At the r²SCAN+rVV10 level, the reaction O-Cu(hfac)* + H2O → O-Cu(OH)* + Hhfac (co-reactant's ligand exchange; following O-H* + Cu(hfac)2 → O-Cu(hfac)* + Hhfac; the grafted Cu is bonded to one O of the surface) on α-cristobalite SiO2(101) with single silanols (one OH per surface Si) at 4.9 per nm² (1.63 nm² simulation cell) shows a Cu-O distance at the transition state (a bond that the reaction forms) of 1.85 Å, a H-O distance at the transition state (a bond that the reaction forms, shorter of two) of 1.02 Å, a H-O distance at the transition state (a bond that the reaction forms, longer of two) of 1.16 Å, a O-H distance at the transition state (a bond that the reaction breaks, shorter of two) of 1.24 Å, a O-H distance at the transition state (a bond that the reaction breaks, longer of two) of 1.57 Å and a Cu-O distance at the transition state (a bond that the reaction breaks, shorter of two) of 1.97 Å.